{"compound": "N vacancy with 2 H atoms added near the interface between Si3N4 and the polar faces of Al0.25Ga0.75N", "system": "1.4 Å from interface 1 on the Al0.25Ga0.75N side, metal-face Al0.25Ga0.75N(0001) in contact with Si3N4", "method": "r²SCAN", "remark": "one site in one model; the passivant doesn't stay bonded at the defect; its depth differs with its charge; not checked against measurements", "energy change upon passivation, with atoms supplied by or released as H2 molecules and the Fermi energy at the center of the Al0.25Ga0.75N bandgap (negative when exothermic) [eV]": 0.08}
{"compound": "interstitial H in amorphous In-Hf-Zn oxide (In:Hf:Zn = 3:1:2)", "system": "mean over 3 sites with 2 Zn around the site, Fermi level at the conduction band minimum, against ½H2", "method": "HSE", "remark": "a learned potential made the glass; not checked against measurements", "energy of formation at charge -1, taking only the hydride form for charge -1 [eV]": 0.67}
{"compound": "HfSiO4", "space_group": "#141", "system": "interstitial Au atom, at the lowest point of the migration energy curve", "method": "r²SCAN", "remark": "not checked against measurements", "P_min (q = +1, E_F at VBM), lowest principal value of the elastic dipole tensor P_ij (P > 0 for expansion) [eV]": 13.3, "middle principal elastic dipole moment at charge +1, Fermi level at VBM (sign convention: positive expands the crystal) [eV]": 20.5, "most positive principal value of the elastic dipole tensor for charge state +1, Fermi level pinned at the VBM (positive for an expansive defect) [eV]": 25.5}
{"compound": "Pt/a-Al2O3/Pt junction with (111)-oriented electrodes", "system": "model's 9 O atoms bonded to two Al and one Pt in the amorphous Al2O3 in a stack", "method": "PBEsol on r²SCAN geometries", "remark": "atoms' shifts narrowly missed their lab check; one small model of the interface; the shift's zero is unsure by a few tenths of an eV", "avg. initial-state O 1s BE shift vs. the mean BE in a-Al2O3, 3–5.5 Å from the metal [eV]": 0.52, "minimum initial-state O 1s core-level shift relative to the mean line in amorphous Al2O3 3 to 5.5 Å from the metal [eV]": 0.16, "max. initial-state O 1s BE shift vs. the mean BE in a-Al2O3, 3–5.5 Å from the metal [eV]": 0.89}
{"compound": "missing O atom with H added, near the boundary of amorphous ZrO2 on amorphous SiO2", "system": "0.3 Å into the a-ZrO2 from interface 1", "method": "TASK", "remark": "one site in one model; shallow levels aren't counted; the passivant doesn't stay bonded at the defect; includes a wider rearrangement of the stack; its depth differs with its charge", "stable charge state at the a-ZrO2 VBM [e]": 3, "most stable charge state when E_F lies at the CBM of a-ZrO2 [e]": -1}
{"compound": "doubly H-occupied O vacancy in amorphous indium gallium zinc oxide (In:Ga:Zn = 4:2:3)", "system": "mean value over the sites", "method": "HISS + transition-state theory with r²SCAN prefactors", "remark": "a learned potential made the glass; not checked against measurements; in r2SCAN it would probably ionise first at some sites; leaves out hops that are too fast for the theory, which lowers the mean", "log10 rate constant (s⁻¹) at 400 °C for M–H → M′–H transfer over the lowest barrier, q = 0": 6.9}
{"compound": "amorphous Ga-Zn oxide (Ga:Zn = 1:1)", "system": "O atom (bonded to 2 Ga and 1 Zn at 1.85 to 1.99 Å), defect-free, quenched sample 5", "method": "r²SCAN", "remark": "such values missed their lab check; a learned potential made the glass", "¹⁷O NMR quadrupolar coupling parameter C_Q [MHz]": 5.06, "asymmetry η_Q of the quadrupole coupling tensor": 0.58}
{"compound": "TaSi2", "space_group": "#180", "system": "freestanding 0.43-nm-thick (10-11)-oriented thin film, 11-layer slab, Si-terminated on both sides, outermost Si–Si interlayer spacing 0.67 Å before relaxation", "method": "RPBE on rescaled r²SCAN geometries", "remark": "functionals differ widely on its moments", "maximum magnetic moment per atomic site [μB]": 0.26, "minimum atomic magnetic moment m_min (negative when opposite to the largest moment) [μB]": 0.00, "summed site magnetic moments Σm_i per 11-atom cell [μB]": 0.38}
{"compound": "[Mn(C5H7O2)(OH)(H2O)2] dissolved in water", "system": "distorted trigonal bipyramidal, sextet, ligand bound by 2 carbonyl O; ligand, in any protonation state: acetylacetonate", "method": "B3LYP-D4/C-PCM with no outer waters", "largest harmonic wavenumber [1/cm]": 3834}
{"compound": "glassy HfAl2O5", "system": "one Kr atom, at one cell's bottleneck, in a ring of 4 Al, 1 Hf and 5 O atoms, centred 1 Å from the nearest atom of the undisturbed glass, closest contact Kr to O 2.55 Å, at the transition state", "method": "r²SCAN+rVV10", "remark": "a learned potential made the glass; bonds of the glass change; one of the path's saddles is unconfirmed, so the barrier may be too low; a lower path may be missing", "highest harmonic frequency of the guest (host atoms fixed) [1/cm]": 230, "2nd highest harmonic vibrational wavenumber of the guest in the rigid glass [1/cm]": 210}
{"compound": "symmetrically dimerized bare diamond(100)(2×1) surface", "system": "C atom (bonded to O and 2 C, and to C of the surface; one of 2 alike) of intact adsorbed acetylacetone (enol), at a coverage of 0.99/nm²", "method": "r²SCAN ΔSCF on r²SCAN+rVV10 geometries", "remark": "at best metastable, as a reacted form is lower", "C 1s core-level binding energy (CLBE, from the surface's pre-adsorption vacuum level, aligned to one measured peak) [eV]": 291.82, "XPS chemical shift of C 1s from the substrate component [eV]": 0.87, "C 1s XPS shift due to initial-state effects, measured from the substrate's own peak [eV]": 0.37, "ΔBE_final(C 1s) vs. substrate peak [eV]": 0.50}
{"compound": "pristine GaN(10-10)", "system": "surface Ga atom (bonded to 3 N, and to C of the adsorbate; level with the adsorbate-free surface's top heavy atom; one of 2 alike) beside intact adsorbed MgCp2, at a coverage of 1.01/nm²", "method": "r²SCAN ΔSCF on r²SCAN+rVV10 geometries", "remark": "its lab check passed, but had no case like this; partly dissociated, with a bond stretched by over 18%; its calibration, in a metal, may not carry over", "Ga 2p3/2 core-level binding energy (CLBE, from the surface's pre-adsorption vacuum level, aligned to one measured peak) [eV]": 1121.72}
{"compound": "Si(111) with a single hydrogen atom chemisorbed on each first-layer silicon atom", "system": "etch step (*Si)GeH2(OH) + HF(g) + H2O(g) → *SiH + GeH2F(OH)(g) + H2O(g) (HF breaking the last Ge-Si back bond, with H2O as the proton's relay), 1.15 nm² surface cell", "method": "HSE06-D3(BJ)//r²SCAN+rVV10", "remark": "r2SCAN+rVV10 missed its lab check on barriers; a higher saddle may lie on the way; a lower path may exist; the reference surface relaxed to a lower form; the saddle covers only part of the step", "E_a (from the adsorbed state) [eV]": 1.91, "relative TS energy (separated reactants = 0) [eV]": 0.98, "energy barrier for the back reaction from the adsorbed product complex [eV]": 1.54}
{"compound": "reaction Ni(CH2CHCH2)* → Ni* + CH2CHCH2* on Si-terminated NiSi2(111) precovered with 7.8 Si per nm²", "system": "surface cell area 1.15 nm²", "method": "optB88-vdW//rev-vdW-DF2", "remark": "this method puts whole depositions too far uphill; the surface itself rearranges", "reaction energy with each species adsorbed separately [eV]": -0.28}
{"compound": "orthorhombic (Pca2_1) Hf0.5Zr0.5O2(001) ferroelectric capacitor with Ti-terminated TiN(111) electrodes at zero bias", "system": "8 cation planes thick, ordered alloy, rock-salt TiN strained to the film, abrupt single-domain model, polarization relative to cubic fluorite, W in place of the metal of the electrode's first plane at the top interface, polarized toward the top interface", "method": "r²SCAN+rVV10", "remark": "not checked against measurements", "out-of-plane internal field E_int in the film (positive if parallel to the polarization) [MV/cm]": 3.6}
{"compound": "second transition state in Si-O bond breaking of SiF3-OSi(OH)3 (a SiO2 cluster) by H3O⁺-driven acid hydrolysis in water", "system": "6 further explicit waters, etchant at 1 mol/L, associative path; at this point: H transfer", "method": "B3LYP-D4/C-PCM", "r(Si–O_leaving) [angstrom]": 1.896, "absolute value of the imaginary frequency [1/cm]": 430}
{"compound": "amorphous InGaZnO4 (cooled at 3 K/ps)", "system": "O atom (bonded to 2 Ga and 1 Zn; 2.46 Å from the defect) at interstitial H (charge -1; as H on metal; nearest metals Zn at 1.6 Å, Ga at 1.7 Å, Zn at 3.0 Å, Ga at 3.2 Å and In at 3.3 Å)", "method": "HSE06 on r²SCAN geometries", "remark": "such values missed their lab check; a learned potential made the glass; usually not the lowest form at this charge", "¹⁷O NMR quadrupolar coupling parameter C_Q [MHz]": -4.52}
{"compound": "bixbyite In2O3", "space_group": "#206", "system": "Sn–Zn complex (Sn_In–Zn_In), charge +1, spin 1/2, on the In site with 6 O at a mean 2.19 Å and the In site with 6 O at a mean 2.19 Å, about C1 symmetry, nucleus: In with 6 O at 2.12 to 2.29 Å, 4.79 Å from the atom with the most spin", "method": "HSE", "remark": "a lower, rearranged state exists; the isotropic part lacks core polarization", "indium-115 isotropic HFC constant [MHz]": -43.4, "b(¹¹⁵In) (A∥ = a + 2b) [MHz]": 1.47}
{"compound": "amorphous Mo45Si30O25", "system": "melt-quenched", "method": "GGA-PBEsol", "remark": "its elements have begun to separate, so it may depend on the cell's size; a learned potential made the glass", "volumetric mass density [g/cm³]": 6.74}
{"compound": "non-crystalline Ga2O3", "system": "O atom (bonded to 3 Ga at 1.89 to 1.92 Å) (the higher in coupling of 2 such), quenched structure 8, no defects", "method": "HSE06 on r²SCAN geometries", "remark": "such values missed their lab check; a learned potential made the glass", "¹⁷O NMR quadrupolar coupling parameter C_Q [MHz]": 6.29}
{"compound": "bare Al(111)", "system": "N atom (bonded to O, and to 3 Al of the surface) of intact adsorbed NO, coverage 0.91 per nm²", "method": "PBEsol ΔSCF on r²SCAN+rVV10 geometries", "remark": "its lab check passed, but had no case like this; at best metastable, as a reacted form is lower", "N 1s binding energy (referenced to the Fermi level, calibrated to one measured line) [eV]": 397.79}
{"compound": "reaction HCOOH* → HCO* + OH* on Ru(0001) precovered with 1.3 dmbd per nm²", "system": "1.59 nm² cell, dmbd: 2,3-dimethylbutadiene", "method": "harmonic transition-state theory on rev-vdW-DF2", "remark": "this method missed its lab check on clean surfaces' barriers", "log10 of the rate constant of the forward reaction in s⁻¹ at 200 °C": 10.5, "log10 of the rate constant of the forward reaction in s⁻¹ at 300 °C": 10.8, "log10 of the rate constant of the forward reaction in s⁻¹ at 400 °C": 11.0}
{"compound": "In transport along the Σ11 (113)/[1-10] symmetric tilt grain boundary in face-centred cubic Cu", "method": "r²SCAN", "remark": "this method missed its lab check", "migration energy of the In–vacancy pair on Cu sites along [1-10] [eV]": 0.85, "migration energy of the In–vacancy pair on Cu sites along [33-2] [eV]": 1.21}
{"compound": "an extra Co atom in amorphous Si4O5N2", "system": "charge +1, mean over cells", "method": "r²SCAN", "remark": "a learned potential made the glass", "Co Bader charge, transition-state configuration of migration [e]": 0.77, "total magnetisation at the diffusion saddle point [μB]": 2, "d_NN(Co) at the migration transition state [angstrom]": 2.12, "strain energy of the amorphous host at the migration saddle point [eV]": 0.71}